Relaxed structures from a DFT study of interstitial Ni at the Ga core of the Frank partial of vacancy type in GaAs (F-43m)

They can include metastable forms and reference structures, such as a clean host or a free molecule. Learned potentials proposed many of the starting structures, and made any amorphous part.

The defect in the dipole's cell (As308Ga308Ni, charge +2, net moment 1 μB), relaxed in r2SCAN:
617
Lattice="21.3215 -21.2769 -1.8854 20.0624 21.2769 1.9412 0 0 16.0337" pbc="T T T"
As 23.972 -11.871 0.049
Ga 26.289 -11.036 0.026
As 26.292 -8.574 0.03
Ga 28.539 -7.608 0.001
As 33.073 -7.453 0.031
Ga 7.864 -6.642 0.042
As 28.525 -5.19 0.021
Ga 23.998 -4.545 0.041
As 7.913 -4.173 0.031
Ga 30.575 -3.88 0.029
As 35.288 -3.734 0.049
Ga 10.275 -3.62 -0.032
Ga 3.355 -2.957 0.03
Ga 26.297 -1.246 0.047
As 3.5 -0.472 0.042
As 37.721 -0.354 0.047
As 19.114 -18.34 0.092
Ga 21.501 -17.577 0.093
As 21.588 -15.115 0.072
Ga 23.944 -14.335 0.059
Ga 16.955 -14.099 0.077
As 17.003 -11.635 0.071
Ga 19.35 -10.95 0.065
Ga 12.431 -10.407 0.077
As 19.376 -8.501 0.063
As 12.443 -7.952 0.089
Ga 21.699 -7.757 0.052
Ga 14.813 -7.393 0.06
Ga 35.279 -6.263 0.05
As 21.701 -5.314 0.053
As 14.842 -4.96 0.061
Ga 17.188 -4.33 0.068
Ga 37.648 -2.85 0.055
As 24.045 -2.113 0.052
As 17.234 -1.91 0.09
Ga 19.547 -1.173 0.07
Ga 12.696 -0.598 0.093
Ga 29.596 -1.68 0.156
Ga 14.949 2.119 0.216
As 12.596 1.734 0.865
Ga 9.47 7.571 1.785
As 7.36 6.186 1.937
As 14.092 7.658 1.923
As 9.533 10.032 1.874
As 16.308 11.028 1.949
Ga 11.686 11.332 1.911
Ga 27.46 -14.288 2.032
As 27.473 -11.784 2.038
Ga 29.684 -10.622 2.011
As 29.757 -8.155 2.028
Ga 25.151 -7.765 2.038
Ga 31.893 -6.795 2.04
As 25.151 -5.312 2.038
Ga 27.409 -4.382 2.021
As 31.898 -4.276 2.04
As 4.506 -3.838 2.032
Ga 6.893 -3.168 2.033
As 27.727 -1.948 2.014
As 7.173 -0.654 2.022
As 34.107 -0.314 2.046
Ga 4.815 0.317 2.02
As 4.97 2.819 2.009
As 32.172 3.49 2.029
Ga 7.375 3.607 2.016
Ga 34.561 4.04 2.026
As 25.294 4.369 2.023
As 18.532 4.525 2.044
Ga 27.649 4.898 2.003
Ga 20.819 5.307 2.026
As 34.658 6.523 2.014
As 27.729 7.338 1.993
As 20.842 7.745 1.992
Ga 30.104 7.861 2.008
Ga 23.156 8.484 1.995
Ga 16.337 8.586 1.961
As 30.122 10.317 1.998
As 23.186 10.925 1.98
Ga 25.527 11.602 1.987
Ga 18.613 11.868 1.963
As 25.562 14.049 1.976
As 18.639 14.323 1.954
Ga 20.978 15.106 1.965
As 21.047 17.565 1.958
As 22.685 -18.406 2.102
Ga 17.95 -17.487 2.095
As 25.12 -15.146 2.066
As 18.069 -15.009 2.081
Ga 20.431 -14.276 2.078
As 20.482 -11.812 2.068
As 13.548 -11.334 2.071
Ga 22.819 -11.044 2.056
Ga 15.903 -10.716 2.074
As 22.842 -8.585 2.053
As 15.921 -8.266 2.075
As 8.957 -7.568 2.054
Ga 18.27 -7.624 2.068
Ga 11.308 -6.964 2.064
As 18.29 -5.187 2.073
As 11.322 -4.481 2.07
Ga 20.605 -4.455 2.061
Ga 13.731 -4.115 2.067
Ga 34.068 -2.949 2.051
As 20.665 -2.018 2.07
As 13.698 -1.72 2.075
Ga 22.964 -1.246 2.06
Ga 16.074 -1.075 2.083
Ga 38.962 0.457 2.051
Ga 31.968 1.012 2.114
As 22.967 1.181 2.051
As 16.249 1.317 2.092
Ga 25.265 1.968 2.051
Ga 18.516 2.095 2.062
Ga 13.989 5.264 2.126
As 11.566 4.749 2.536
As 12.739 1.5 3.384
As 10.848 6.887 3.662
Ga 12.896 8.281 3.904
As 12.892 10.715 3.923
As 15.151 14.251 3.943
As 17.507 17.599 3.948
As 19.975 20.877 3.948
Ga 26.275 -11.04 4.044
As 26.281 -8.579 4.046
As 12.447 -7.937 4.046
Ga 28.511 -7.583 4.026
As 33.078 -7.467 4.043
As 28.495 -5.182 4.034
Ga 24.014 -4.544 4.046
Ga 30.556 -3.89 4.035
Ga 3.356 -2.96 4.027
As 24.108 -2.109 4.048
Ga 29.543 -1.703 4.041
Ga 26.37 -1.214 4.048
As 3.506 -0.477 3.999
Ga 1.17 0.398 3.994
As 30.538 0.496 4.047
Ga 35.386 0.521 4.047
As 26.402 1.163 4.044
Ga 15.032 2.115 4.026
As 8.552 2.613 4.045
As 35.629 3.052 4.035
Ga 3.753 3.653 3.995
As 28.742 4.122 4.039
As 21.91 4.456 4.037
Ga 31.131 4.488 4.044
Ga 24.216 5.201 4.045
Ga 17.427 5.35 4.045
As 31.215 6.943 4.018
Ga 33.583 7.484 4.021
As 24.269 7.627 4
As 17.437 7.782 3.986
Ga 26.614 8.265 3.98
Ga 19.733 8.59 3.997
As 26.644 10.7 3.981
As 19.748 11.037 3.974
Ga 29.017 11.25 3.999
Ga 15.132 11.773 3.951
Ga 22.074 11.8 3.981
As 22.121 14.254 3.971
Ga 24.475 14.966 3.983
Ga 17.47 15.13 3.955
Ga 19.877 18.401 3.957
As 19.116 -18.342 4.102
Ga 21.503 -17.582 4.106
As 21.586 -15.118 4.085
Ga 23.941 -14.341 4.074
Ga 16.953 -14.104 4.083
As 23.963 -11.876 4.063
As 17.005 -11.639 4.076
Ga 19.353 -10.949 4.073
Ga 12.44 -10.391 4.06
As 19.381 -8.499 4.07
Ga 21.706 -7.755 4.059
Ga 14.814 -7.371 4.085
Ga 7.857 -6.638 4.059
Ga 35.28 -6.266 4.057
As 21.712 -5.309 4.061
As 14.834 -4.934 4.095
Ga 17.186 -4.325 4.078
As 7.898 -4.166 4.063
As 35.289 -3.738 4.053
Ga 37.648 -2.85 4.063
As 17.234 -1.905 4.07
Ga 19.546 -1.165 4.063
Ga 12.699 -0.786 4.133
As 37.726 -0.353 4.056
Ga 8.244 0.111 4.147
As 19.55 1.266 4.094
Ga 21.846 2.023 4.054
As 15.166 4.509 4.087
Ga 10.265 -3.644 4.176
Ga 11.022 3.093 4.249
As 10.347 -1.226 4.814
Ga 28.619 1.837 4.797
Ga 9.555 7.327 5.785
As 9.597 9.879 5.831
As 7.347 6.148 5.9
As 13.993 7.529 5.938
Ga 11.684 11.309 5.924
Ga 27.494 -14.311 6.047
As 27.489 -11.802 6.036
Ga 29.714 -10.667 5.955
As 29.772 -8.185 6.003
Ga 31.89 -6.785 6.037
Ga 27.405 -4.383 6.044
As 31.89 -4.264 6.044
As 4.47 -3.853 6.04
As 27.745 -1.952 6.044
As 34.138 -0.332 6.049
Ga 4.666 0.338 6.03
Ga 31.949 0.878 6.039
As 22.94 1.17 6.049
Ga 25.218 1.918 6.037
As 4.953 2.821 5.999
As 32.163 3.417 6.03
Ga 7.374 3.6 6.016
Ga 34.538 4.028 6.035
As 25.34 4.346 6.027
Ga 27.67 5.064 6.023
Ga 20.803 5.298 6.041
As 34.656 6.514 6.026
As 27.713 7.459 6.011
As 20.855 7.738 5.997
Ga 30.11 7.888 6.015
Ga 16.249 8.518 5.979
Ga 23.166 8.488 6.001
As 30.133 10.339 6.007
As 23.188 10.925 5.988
As 16.283 10.981 5.961
Ga 25.535 11.576 5.995
Ga 18.592 11.845 5.974
As 25.563 14.031 5.989
As 18.629 14.307 5.962
Ga 20.971 15.097 5.971
As 21.046 17.559 5.961
As 22.697 -18.405 6.114
Ga 17.948 -17.486 6.101
As 25.139 -15.147 6.075
As 18.066 -15.007 6.09
Ga 20.427 -14.275 6.086
As 20.48 -11.812 6.078
As 13.539 -11.313 6.078
Ga 22.814 -11.043 6.067
Ga 15.903 -10.729 6.079
As 22.839 -8.584 6.065
As 15.924 -8.284 6.077
Ga 25.147 -7.763 6.051
As 8.971 -7.576 6.061
Ga 18.271 -7.627 6.076
Ga 11.357 -7.094 6.078
As 25.149 -5.311 6.053
As 18.29 -5.192 6.078
As 11.407 -4.666 6.084
Ga 20.605 -4.459 6.065
Ga 13.741 -4.011 6.101
Ga 6.835 -3.168 6.064
Ga 34.077 -2.948 6.053
As 20.662 -2.024 6.067
As 13.846 -1.567 6.141
Ga 22.977 -1.256 6.053
Ga 16.192 -1.032 6.088
As 6.923 -0.638 6.083
Ga 38.977 0.455 6.059
As 16.044 1.372 6.133
Ga 18.375 2.113 6.079
As 18.503 4.538 6.069
Ga 13.894 5.079 6.073
As 12.101 3.442 6.383
As 10.376 -1.191 7.342
Ga 28.619 1.839 7.273
As 10.702 6.868 7.843
Ga 12.827 8.202 7.936
As 12.875 10.666 7.934
Ga 26.288 -11.041 8.044
As 26.29 -8.582 8.049
Ga 28.535 -7.616 8.021
As 33.073 -7.454 8.046
As 28.508 -5.205 8.04
As 7.913 -4.173 8.048
Ga 10.275 -3.62 7.985
Ga 3.356 -2.957 8.046
Ga 29.544 -1.705 8.034
Ga 26.368 -1.209 8.034
Ga 8.33 0.207 7.963
Ga 1.167 0.399 8.036
As 30.536 0.497 8.03
As 26.402 1.168 8.031
As 19.555 1.26 8.049
Ga 21.85 2.021 8.048
As 8.584 2.822 8.045
As 35.629 3.049 8.037
Ga 3.773 3.653 8.005
As 28.741 4.128 8.014
As 21.918 4.453 8.038
Ga 31.131 4.49 8.011
Ga 24.221 5.2 8.01
As 31.215 6.945 8.017
Ga 33.579 7.498 8.023
As 24.267 7.626 8.011
As 17.445 7.782 7.981
Ga 26.612 8.262 8.038
Ga 19.739 8.587 7.991
As 26.64 10.697 8.015
As 19.749 11.033 7.98
Ga 29.011 11.246 8.011
Ga 15.112 11.757 7.956
Ga 22.073 11.795 7.989
As 15.146 14.242 7.951
As 22.111 14.248 7.979
Ga 24.461 14.955 7.986
Ga 17.467 15.127 7.963
As 17.511 17.599 7.955
Ga 19.885 18.403 7.964
As 20.005 20.88 7.956
As 19.114 -18.341 8.107
Ga 21.501 -17.578 8.11
As 21.587 -15.116 8.089
Ga 23.944 -14.337 8.076
Ga 16.956 -14.098 8.094
As 23.97 -11.874 8.067
As 17.004 -11.634 8.088
Ga 19.352 -10.948 8.082
Ga 12.431 -10.407 8.095
As 19.38 -8.497 8.08
As 12.443 -7.952 8.107
Ga 21.703 -7.753 8.07
Ga 14.814 -7.392 8.077
Ga 7.864 -6.642 8.06
Ga 35.279 -6.264 8.066
As 21.709 -5.307 8.07
As 14.842 -4.96 8.078
Ga 24.01 -4.542 8.058
Ga 17.189 -4.329 8.083
Ga 30.558 -3.893 8.052
As 35.29 -3.737 8.061
Ga 37.649 -2.851 8.07
As 24.107 -2.107 8.057
As 17.233 -1.909 8.102
Ga 19.545 -1.171 8.076
Ga 12.693 -0.597 8.11
As 3.5 -0.472 8.059
As 37.727 -0.355 8.063
Ga 35.387 0.519 8.051
As 15.107 4.524 8.117
Ga 17.382 5.353 8.078
Ga 14.947 2.119 8.233
Ga 10.722 4.359 8.16
As 12.595 1.734 8.883
Ga 9.47 7.572 9.803
As 14.092 7.658 9.939
As 9.531 10.033 9.892
Ga 11.684 11.331 9.928
Ga 29.684 -10.622 10.032
As 29.757 -8.155 10.048
Ga 27.409 -4.384 10.044
As 4.506 -3.837 10.049
Ga 22.964 -1.246 10.049
As 7.173 -0.654 10.04
Ga 4.815 0.317 10.037
Ga 31.968 1.012 9.962
Ga 25.265 1.968 10.027
As 4.97 2.819 10.027
As 32.172 3.49 10.03
Ga 7.375 3.608 10.034
Ga 34.562 4.041 10.038
As 25.294 4.369 10.036
Ga 20.819 5.307 10.039
As 7.36 6.186 9.955
As 34.659 6.524 10.029
As 27.728 7.338 10.031
As 20.842 7.744 10.008
Ga 30.104 7.861 10.023
Ga 23.156 8.484 10.012
Ga 16.337 8.586 9.978
As 30.123 10.317 10.016
As 23.186 10.925 9.998
As 16.308 11.027 9.966
Ga 25.527 11.602 10.005
Ga 18.613 11.868 9.98
As 25.562 14.049 9.994
As 18.639 14.323 9.971
Ga 20.979 15.106 9.982
As 21.047 17.564 9.975
As 22.685 -18.406 10.119
Ga 17.952 -17.487 10.11
As 25.12 -15.146 10.084
As 18.068 -15.009 10.098
Ga 20.431 -14.276 10.095
Ga 27.46 -14.289 10.051
As 20.482 -11.813 10.086
As 27.473 -11.784 10.057
As 13.543 -11.344 10.088
Ga 22.818 -11.044 10.073
Ga 15.899 -10.722 10.091
As 22.842 -8.585 10.071
As 15.918 -8.27 10.092
Ga 25.151 -7.765 10.056
As 8.957 -7.57 10.072
Ga 18.268 -7.626 10.085
Ga 11.308 -6.965 10.081
Ga 31.893 -6.795 10.056
As 25.151 -5.312 10.061
As 18.289 -5.189 10.088
As 11.321 -4.482 10.087
Ga 20.604 -4.456 10.076
As 31.898 -4.276 10.052
Ga 13.73 -4.116 10.084
Ga 6.893 -3.167 10.05
Ga 34.069 -2.949 10.058
As 20.665 -2.019 10.069
As 27.726 -1.949 10.06
As 13.697 -1.72 10.091
Ga 16.073 -1.075 10.096
As 34.107 -0.315 10.051
Ga 38.962 0.457 10.068
As 22.967 1.18 10.052
As 16.249 1.317 10.108
Ga 18.515 2.095 10.076
As 18.532 4.525 10.059
Ga 27.648 4.898 10.051
Ga 13.989 5.264 10.143
As 11.565 4.749 10.553
As 12.74 1.5 11.401
As 10.848 6.887 11.678
Ga 29.594 -1.676 11.916
Ga 12.897 8.281 11.921
As 12.892 10.715 11.939
Ga 28.515 -7.574 12.047
Ga 3.356 -2.96 12.044
Ga 26.3 -1.252 12.039
As 3.505 -0.476 12.017
Ga 1.168 0.398 12.012
As 30.598 0.53 12.002
As 26.338 1.134 12.037
Ga 15.034 2.114 12.043
As 35.63 3.052 12.046
Ga 3.753 3.653 12.012
As 31.206 6.922 12.032
Ga 33.575 7.472 12.036
As 24.268 7.624 12.017
As 17.437 7.781 12.003
Ga 26.61 8.271 12.003
Ga 19.732 8.589 12.013
As 26.642 10.704 12.003
As 19.748 11.036 11.991
Ga 29.016 11.247 12.017
Ga 15.132 11.773 11.968
Ga 22.074 11.799 11.999
As 15.151 14.25 11.959
As 22.12 14.254 11.989
Ga 24.474 14.968 11.999
Ga 17.47 15.13 11.972
As 17.508 17.599 11.964
Ga 19.877 18.401 11.973
As 19.975 20.877 11.965
As 19.116 -18.342 12.119
Ga 21.503 -17.581 12.123
As 21.586 -15.117 12.102
Ga 23.942 -14.339 12.091
Ga 16.952 -14.106 12.1
As 23.964 -11.873 12.08
As 17.002 -11.642 12.093
Ga 19.35 -10.952 12.09
Ga 26.277 -11.035 12.062
Ga 12.436 -10.397 12.077
As 26.284 -8.571 12.065
As 19.377 -8.503 12.087
As 12.445 -7.942 12.062
Ga 21.7 -7.759 12.077
As 33.079 -7.467 12.058
Ga 14.811 -7.374 12.101
Ga 7.856 -6.638 12.075
Ga 35.281 -6.265 12.073
As 21.704 -5.316 12.078
As 28.512 -5.165 12.054
As 14.833 -4.936 12.111
Ga 24.002 -4.547 12.064
Ga 17.184 -4.327 12.094
As 7.898 -4.166 12.079
Ga 30.574 -3.875 12.059
As 35.289 -3.736 12.065
Ga 37.648 -2.849 12.078
As 24.046 -2.116 12.054
As 17.234 -1.907 12.082
Ga 19.546 -1.167 12.069
As 37.72 -0.353 12.071
Ga 35.379 0.524 12.056
As 19.551 1.264 12.107
Ga 21.848 2.021 12.063
As 8.552 2.613 12.062
As 28.739 4.07 12.097
As 15.166 4.508 12.104
As 21.905 4.454 12.051
Ga 31.129 4.462 12.057
Ga 24.208 5.197 12.054
Ga 17.428 5.349 12.061
Ga 10.265 -3.644 12.193
Ga 12.701 -0.786 12.151
Ga 8.245 0.111 12.164
Ga 11.022 3.092 12.267
Ga 28.573 1.738 12.728
As 10.348 -1.226 12.831
Ga 9.556 7.325 13.802
As 9.598 9.878 13.848
As 7.348 6.148 13.917
Ga 11.685 11.309 13.941
Ga 29.714 -10.668 13.972
As 29.775 -8.185 14.02
Ga 4.666 0.338 14.047
As 4.953 2.821 14.016
As 32.175 3.422 14.047
Ga 7.375 3.599 14.033
As 25.323 4.341 14.044
Ga 27.648 5.053 14.04
As 34.654 6.51 14.043
As 27.711 7.448 14.027
As 13.993 7.528 13.955
As 20.854 7.736 14.014
Ga 30.108 7.874 14.032
Ga 16.249 8.518 13.996
Ga 23.164 8.485 14.018
As 30.13 10.328 14.024
As 23.187 10.924 14.005
As 16.283 10.981 13.978
Ga 25.532 11.583 14.012
Ga 18.592 11.845 13.99
As 25.561 14.035 14.006
As 18.629 14.307 13.98
Ga 20.971 15.097 13.988
As 21.045 17.559 13.979
As 22.696 -18.405 14.131
Ga 17.95 -17.486 14.119
As 25.139 -15.147 14.092
As 18.066 -15.007 14.107
Ga 20.427 -14.274 14.103
Ga 27.494 -14.31 14.063
As 20.481 -11.81 14.095
As 27.489 -11.801 14.052
As 13.532 -11.324 14.095
Ga 22.817 -11.038 14.084
Ga 15.897 -10.735 14.097
As 22.843 -8.578 14.081
As 15.919 -8.29 14.094
Ga 25.15 -7.746 14.068
As 8.971 -7.577 14.077
Ga 18.265 -7.632 14.092
Ga 11.357 -7.095 14.094
Ga 31.892 -6.787 14.054
As 25.16 -5.287 14.07
As 18.283 -5.196 14.095
As 11.407 -4.667 14.1
Ga 20.597 -4.464 14.082
Ga 27.432 -4.363 14.062
As 31.898 -4.263 14.061
Ga 13.742 -4.012 14.117
As 4.469 -3.852 14.058
Ga 6.835 -3.168 14.08
Ga 34.081 -2.956 14.07
As 20.638 -2.028 14.084
As 27.59 -1.887 14.063
Ga 22.945 -1.26 14.07
Ga 16.198 -1.033 14.104
As 6.923 -0.638 14.1
Ni 29.362 -0.33 14.051
As 34.14 -0.338 14.065
Ga 38.972 0.455 14.076
Ga 31.979 0.902 14.059
As 22.928 1.167 14.066
As 16.048 1.371 14.15
Ga 25.205 1.916 14.054
Ga 18.379 2.11 14.096
Ga 34.553 4.026 14.051
As 18.502 4.536 14.086
Ga 13.894 5.078 14.09
Ga 20.801 5.296 14.058
As 13.85 -1.567 14.157
As 12.102 3.44 14.4
As 10.378 -1.191 15.359
Ga 28.573 1.739 15.381
As 10.704 6.866 15.859
Ga 8.332 0.206 15.98
Ga 3.773 3.653 16.021
As 28.739 4.076 15.989
Ga 31.13 4.464 16.033
Ga 24.214 5.196 16.034
As 31.205 6.925 16.037
Ga 33.571 7.486 16.042
As 24.266 7.623 16.028
As 17.445 7.781 15.998
Ga 12.828 8.202 15.952
Ga 26.609 8.268 16.048
Ga 19.738 8.587 16.008
As 12.876 10.666 15.951
As 26.638 10.7 16.027
As 19.748 11.033 15.996
Ga 29.01 11.244 16.026
Ga 15.112 11.758 15.973
Ga 22.072 11.795 16.006
As 15.145 14.244 15.968
As 22.111 14.247 15.996
Ga 24.46 14.957 16.003
Ga 17.467 15.128 15.979
As 17.509 17.6 15.972
Ga 19.883 18.403 15.981
As 20.001 20.88 15.973
Ga 1.166 0.399 16.052
As 30.596 0.53 16.111
Ga 35.38 0.522 16.075
As 26.337 1.138 16.073
As 19.557 1.258 16.07
Ga 21.852 2.018 16.073
As 8.584 2.822 16.061
As 35.63 3.049 16.058
As 15.107 4.523 16.134
As 21.913 4.451 16.057
Ga 17.383 5.352 16.096
Ga 10.723 4.358 16.177
